Q: What does HISS give for the Sr2MnO3Cl (100) surface in P4/nmm, No. 129 (film thickness 5.8 Å)?
A: The calculated Eg is 2.27 eV.

Task: estimate the HSE06 result for the CsKPt2O4 (010) surface in Amm2, No. 38 (film thickness 7.6 Å).
Answer: vacuum work function 3.95 eV

Task: estimate the r2SCAN result for zinc at the gallium position (Zn_Ga) in RuPdGaAl in Pmmm, No. 47 (on 1 of 8 sublattice sites).
Answer: density of electronic states g(E) within roughly 0.4 eV on either side of the Fermi level 0.246 states/eV per atom

Task: estimate the r2SCAN result for Bi substituting for Ge in Y4SiGeS2 in I-4m2 (1 in 4).
Answer: lattice parameter a 5.749 Å, unit-cell edge length c 11.52 Å, mean distance between the dopant and its 6 nearest neighbours 2.990 Å and ΔV_atom/V_atom 1.696 %

Q: What does r2SCAN give for SnC in C2/m, No. 12?
A: The enthalpy of formation is 0.76 eV/atom.

Task: estimate the r2SCAN result for a neutral nickel self-interstitial (Ni_i) in SrNiGe2 in P2/m, No. 10 (32 atoms per supercell).
Answer: density of electronic states g(E) within roughly 0.4 eV on either side of the Fermi level 0.416 states/eV per atom

Q: What does HSE06 give for Bi2AsS in R-3m, No. 166?
A: The density of electronic states g(E) within roughly 0.2 eV on either side of the Fermi level is 0.447 states/eV per atom and the average band velocity magnitude at EF is 9.014 10⁵ m/s.

Q: What does r2SCAN give for a neutral iron-on-titanium antisite (Fe_Ti) (site 1 of 2) in Ti2Fe2Rh2GaAl in P-4m2, No. 115 (32 atoms per supercell) (remark: doubtful)?
A: The mean outward NN displacement Δr around the defect is -0.018 Å and the max. displacement of host atoms is 0.029 Å.